DFT results

[PBEsol] amorphous Si3N4 with 4.3 NH2 and 4.3 NH per nm², band of the Hf-N stretch of N bonded to two C and Hf (mixed with the torsion of CH3 bonded to N; one mode per cell) at the reacting site after the step N-H* + Hf(NMe2)4 → N-Hf(NMe2)3* + HNMe2, 1.2 nm² cell (remark: not checked against measurements; one small patch, and a learned potential made the glass; the product may have lower forms; less sure, as it couples to atoms that were held): IR intensity per cell with the field normal to the surface = 4.5 km/mol
[r²SCAN+rVV10] hydroxylated (001) face of monoclinic-phase HfO₂ with bridge-bonded OH at an areal density of 7.6 nm⁻², band of the bend of OH bonded to two Hf and Mo (the lower in wavenumber of 2 such; one mode per cell) at the reacting site after the step O-H* + MoO2Cl2 → O-MoO2Cl* + HCl, cell area 1.1 nm² (remark: not checked against measurements; the product may have lower forms; less sure, as it couples to atoms that were held): IR intensity per cell with the field normal to the surface = 11 km/mol
[PBEsol] α-cristobalite SiO2(101) with 4.9 single silanols per nm², band of the bend of OH bonded to Si (mixed with the bend of OH bonded to Ge; the highest in wavenumber of 3 such; one mode per cell) at the reacting site before the step Ge-O-H* + Hf(NMe2)4 → Ge-O-Hf(NMe2)3* + HNMe2 (earlier: GeCl4 binds at O-H and loses Cl as HCl, then H2O replaces the grafted group's Cl with OH, releasing HCl (three times)), 1.6 nm² cell (remark: not checked against measurements; rough, from few k-points): in-plane infrared intensity I_x + I_y per cell = 1.6 km/mol
[PBEsol] H-terminated Si(001)-(2×1), band of the rock of SiH2 bonded to two Si (one mode per cell) at the reacting site before the step H* + H* → H2(g) (with one atom from each of two neighbouring top atoms that aren't dimerised (SiH-H and SiH-H); each site atom also has an outer H), cell area 2.4 nm² (remark: not checked against measurements; less sure, as it couples to atoms that were held): IR intensity per cell with the field normal to the surface = 0.0 km/mol